Crystal, Space group, Functional, Result
TlMn2S4, #10, HSE, "HSE06 BTE mean free path Λ50 at 50% thermal conductivity accumulation at 300 K 5.9 nm; four-phonon scattering fraction for heat-carrying phonons at 300 K (BTE, HSE06) 22.9 %; ratio of polycrystalline to single-crystal lattice thermal conductivity for 50 nm grains at 300 K in HSE06 87.8 %"
SnV3O9, Cc, HSE, "HSE06 BTE mean free path Λ50 at 50% thermal conductivity accumulation at 300 K 3.4 nm; four-phonon scattering fraction for heat-carrying phonons at 300 K (BTE, HSE06) 45.9 %; increase in lattice thermal conductivity on isotopic purification at 300 K (HSE06) 0.04 %"
MgMn2(PO4)2F2, #2, HSE, "HSE06 BTE mean free path Λ50 at 50% thermal conductivity accumulation at 300 K 11.4 nm; four-phonon scattering fraction for heat-carrying phonons at 300 K (BTE, HSE06) 13.7 %"
CaVO2, #166, HSE, "HSE06 BTE mean free path Λ50 at 50% thermal conductivity accumulation at 300 K 47.3 nm; four-phonon scattering fraction for heat-carrying phonons at 300 K (BTE, HSE06) 5.5 %; increase in lattice thermal conductivity on isotopic purification at 300 K (HSE06) 2.29 %"
Au3HfTe4, #215, HSE, "HSE06 BTE mean free path Λ50 at 50% thermal conductivity accumulation at 300 K 49.0 nm; four-phonon scattering fraction for heat-carrying phonons at 300 K (BTE, HSE06) 18.0 %"
MgV2O5, Cmcm, HSE, "HSE06 BTE mean free path Λ50 at 50% thermal conductivity accumulation at 300 K 29.1 nm; four-phonon scattering fraction for heat-carrying phonons at 300 K (BTE, HSE06) 19.7 %"
ferrotapiolite (iron(II) tantalate), -, HSE, "HSE06 BTE mean free path Λ50 at 50% thermal conductivity accumulation at 300 K 20.6 nm; four-phonon scattering fraction for heat-carrying phonons at 300 K (BTE, HSE06) 13.0 %"
Gd2MoO6, C2/c, HSE, "HSE06 BTE mean free path Λ50 at 50% thermal conductivity accumulation at 300 K 16.8 nm; four-phonon scattering fraction for heat-carrying phonons at 300 K (BTE, HSE06) 6.0 %"
Cu3InO6, Cmmm, HSE, "HSE06 BTE mean free path Λ50 at 50% thermal conductivity accumulation at 300 K 105.3 nm; four-phonon scattering fraction for heat-carrying phonons at 300 K (BTE, HSE06) 12.3 %"
TiV2O4, #227, HSE, "HSE06 BTE mean free path Λ50 at 50% thermal conductivity accumulation at 300 K 81.9 nm; four-phonon scattering fraction for heat-carrying phonons at 300 K (BTE, HSE06) 7.8 %"
GeV3O9, #9, HSE, "HSE06 BTE mean free path Λ50 at 50% thermal conductivity accumulation at 300 K 7.6 nm; four-phonon scattering fraction for heat-carrying phonons at 300 K (BTE, HSE06) 34.0 %; increase in lattice thermal conductivity on isotopic purification at 300 K (HSE06) 0.07 %"
Sr9Sn3N2, P-3m1, HSE, "HSE06 BTE mean free path Λ50 at 50% thermal conductivity accumulation at 300 K 8.7 nm; four-phonon scattering fraction for heat-carrying phonons at 300 K (BTE, HSE06) 14.7 %"